Within HSEsol, ordered Hg0.8Cd0.2Se (I-4m2, #119) is found to have a formation energy per atom of -0.40 eV/atom.

Within r2SCAN+rVV10, MgSb2Te4 (R-3m) is found to have a formation energy per atom of -0.37 eV/atom.